At the r²SCAN level, the (11-20) surface plane of AsPSc2 [R-3m, #166] (9.4 Å film) shows a mean nearest-neighbor separation of 2.638 angstrom, a distance between the top and bottom atomic planes of the slab of 7.992 angstrom and a shortest interatomic contact of 2.549 angstrom.

According to r²SCAN, Hf-site Zr (Zr_Hf) (14-fold site) in Ga2Hf6Ni [P-62m, #189] (16.7% Zr) has a unit cell dimension a of 7.720 angstrom, a lattice parameter c of 3.345 angstrom, an average bond length at the dopant site (2 nearest neighbors) of 2.589 angstrom and a lattice volume change on a per-atom basis of 0.665 %.